Calculated properties

formula; case; theory; remark; forward reaction barrier relative to the local minimum directly before the TS [eV]; reverse activation energy relative to the adjacent product-side local minimum [eV]
reaction Pt(acac)* + H* → Pt* + Hacac* on PtSi(011); Hacac: acetylacetone (enol), acac: acetylacetonate; non-spin-polarized r²SCAN+rVV10//rev-vdW-DF2; "the same calculation in rev-vdW-DF2 missed its lab check; these minima needn't be the lowest"; 1.500; 0.276
the reaction CH3C(C)CH3* → CH3C(C)CH2* + H* on β-Mo2N(001); -; non-spin-polarized r²SCAN+rVV10//rev-vdW-DF2; "the same calculation in rev-vdW-DF2 missed its lab check; these minima needn't be the lowest"; 0.735; 0.787
reaction Ir(cod)* → Ir(cyclo[CCH2CH2CHCHCH2CH2CH])* + H* on Ir(111); cod: 1,5-cyclooctadiene; non-spin-polarized r²SCAN+rVV10//rev-vdW-DF2; "the same calculation in rev-vdW-DF2 missed its lab check; these minima needn't be the lowest"; 0.129; 0.691
reaction cyclo[CH(SiI3)CHCHCHCH]* → cyclo[CH(SiI2)CHCHCHCH]* + I* on CsCl-type RuSi(110); -; non-spin-polarized r²SCAN+rVV10//rev-vdW-DF2; "the same calculation in rev-vdW-DF2 missed its lab check; these minima needn't be the lowest"; 0.084; 0.255
CH2C(CH)CH2* dissociation to CH2C(C)CH2* + H* at the (10-15) surface of ruthenium; -; non-spin-polarized r²SCAN+rVV10//rev-vdW-DF2 in VASP; "the same calculation in rev-vdW-DF2 missed its lab check; these minima needn't be the lowest"; 0.022; 0.798
the reaction Si3H8* → SiH3SiHSiH3* + H* on MnP-type RhSi(011); -; non-spin-polarized r²SCAN+rVV10//rev-vdW-DF2; "the same calculation in rev-vdW-DF2 missed its lab check; these minima needn't be the lowest"; 0.238; 1.061
splitting of SiF2(CH3)2* into co-products SiF2CH3* and CH3* on the (110) face of tungsten; -; non-spin-polarized r²SCAN+rVV10//rev-vdW-DF2; "the same calculation in rev-vdW-DF2 missed its lab check; these minima needn't be the lowest"; 0.507; 1.117
the reaction AlHCl* → AlCl* + H* on NiAl(110); -; non-spin-polarized r²SCAN+rVV10//rev-vdW-DF2 in VASP; "the same calculation in rev-vdW-DF2 missed its lab check; these minima needn't be the lowest"; 0.056; 0.176
MoOF* dissociation to MoF* + O* at the (321) surface of molybdenum; -; non-spin-polarized r²SCAN+rVV10//rev-vdW-DF2 in VASP; "the same calculation in rev-vdW-DF2 missed its lab check; these minima needn't be the lowest"; 0.232; 0.621
the reaction CH3C(C)CH* → CH3C(C)C* + H* on Rh(111); -; non-spin-polarized r²SCAN+rVV10//rev-vdW-DF2 in VASP; "the same calculation in rev-vdW-DF2 missed its lab check; these minima needn't be the lowest"; 0.715; 0.611
the reaction Ir(acac)* + H* → Ir* + Hacac* on IrSi(011); Hacac: acetylacetone (enol), acac: acetylacetonate; non-spin-polarized r²SCAN+rVV10//rev-vdW-DF2 in VASP; "the same calculation in rev-vdW-DF2 missed its lab check; these minima needn't be the lowest"; 1.020; 0.256
reaction chain-C6* → 2 CCC* on δ-Ni2Si(100); chain-C6: a chain of bare carbon atoms; non-spin-polarized r²SCAN+rVV10//rev-vdW-DF2 in VASP; "the same calculation in rev-vdW-DF2 missed its lab check; these minima needn't be the lowest"; 0.798; 0.846
SiClCH3* decomposition to SiCH3* + Cl* on CoSi(100); -; non-spin-polarized r²SCAN+rVV10//rev-vdW-DF2; "the same calculation in rev-vdW-DF2 missed its lab check; these minima needn't be the lowest"; 0.040; 0.077
reaction HCN* → CN* + H* on tetragonal WSi2(112); -; non-spin-polarized r²SCAN+rVV10//rev-vdW-DF2; "the same calculation in rev-vdW-DF2 missed its lab check; these minima needn't be the lowest"; 0.795; 1.218
reaction TaHBr4* + H* → TaBr4* + H2* on Al3Ta(110); -; non-spin-polarized r²SCAN+rVV10//rev-vdW-DF2; "the same calculation in rev-vdW-DF2 missed its lab check; these minima needn't be the lowest"; 1.125; 1.412
reaction CCCC* → CCC* + C* on NiSi(111); -; non-spin-polarized r²SCAN+rVV10//rev-vdW-DF2; "the same calculation in rev-vdW-DF2 missed its lab check; these minima needn't be the lowest"; 0.773; -0.009
cleavage of CH2OH adsorbed on IrAl(110) into CH2 and OH surface species; -; non-spin-polarized r²SCAN+rVV10//rev-vdW-DF2 in VASP; "the same calculation in rev-vdW-DF2 missed its lab check; these minima needn't be the lowest"; 0.400; 0.481
reaction cyclo[CCHCHCHCHCH]* → cyclo[CCCHCHCHCH]* + H* on Al3Ti(110); -; non-spin-polarized r²SCAN+rVV10//rev-vdW-DF2; "the same calculation in rev-vdW-DF2 missed its lab check; these minima needn't be the lowest"; 0.907; 0.602
the reaction CH3C(CH3)C(CH3)CH3* → CH3C(CH2)C(CH3)CH3* + H* on RuAl(100); -; non-spin-polarized r²SCAN+rVV10//rev-vdW-DF2 in VASP; "the same calculation in rev-vdW-DF2 missed its lab check; these minima needn't be the lowest"; 1.046; 1.501
reaction SiH3N(CH3)2* → N(CH3)2* + SiH3* on tetragonal MoSi2(112); -; non-spin-polarized r²SCAN+rVV10//rev-vdW-DF2 in VASP; "the same calculation in rev-vdW-DF2 missed its lab check; these minima needn't be the lowest"; 0.511; 1.037
CH3O* decomposition to CH3* + O* on RhAl(110); -; non-spin-polarized r²SCAN+rVV10//rev-vdW-DF2 in VASP; "the same calculation in rev-vdW-DF2 missed its lab check; these minima needn't be the lowest"; 1.306; 1.420
SiH2I2* decomposition to SiH2I* + I* on CoSi2(111); -; non-spin-polarized r²SCAN+rVV10//rev-vdW-DF2; "the same calculation in rev-vdW-DF2 missed its lab check; these minima needn't be the lowest"; 0.144; 1.313